First-principles data

Compound; Space group; Theory; Average interband ε2 from 800 to 2500 nm; Mean absorption cross section per unit volume of a small sphere in water at wavelengths from 700 to 1350 nm [μm² per μm³]; Mean absorption cross section per unit volume of a small sphere in water at wavelengths from 400 to 700 nm [μm² per μm³]
Sr2RhCd; P21/m; DFT (r2SCAN); 23.5; 7.3; 22.1
Mn₂Pa; I4/mmm, no. 139; DFT (r2SCAN); 50.0; 3.0; 14.2
GeS₂Y₃; P3₁12, no. 151; DFT (r2SCAN); 4.6; 15.4; 15.6
C₃Mn₂U₂; C2/m, no. 12; DFT (r2SCAN); 49.9; 3.7; 13.2
C₂Hf₃N; P3̄m1, no. 164; DFT (r2SCAN); 10.7; 14.0; 16.8
InSb₁₀Te; P3m1, no. 156; r2SCAN+rVV10; 47.3; 2.3; 8.3
GaIn₆; P4/mmm, no. 123; DFT (r2SCAN); 88.4; 1.0; 4.4
CaInPd₂; Fm3̄m, no. 225; DFT (r2SCAN); 13.0; 4.5; 36.1